We ran hybrid DFT (HSE06) on Pd_Ta in ferroelectric lithium metatantalate (R3c) (remark: a further charge may be stable) and found that its upper limit of the stable charge-state range is 2 e and its lower limit of the stable charge states is -5 e. We ran hybrid DFT (HSE06) on Ti on Zn's site in Zn4SeS3 (P-43m) (an ordered alloy) (remark: this method missed its lab check) and found that its upper limit of the stable charge-state range is 2 e and its lower limit of the stable charge states is 0.00 e. When Na_Ti in cubic strontium titanium trioxide (Pm-3m) is calculated with hybrid DFT (HSE06) (remark: a further charge may be stable), the upper limit of the stable charge-state range is 1 e. We ran r2SCAN with HSE06 band edges on Br_N in silicon carbodiimide nitride (Si2CN4) (Aea2) (on the 8b site with 1 C neighbours at a mean 1.21 Å) (remark: a further charge may be stable) and found that its upper limit of the stable charge-state range is 2 e and its lower limit of the stable charge states is 0.00 e.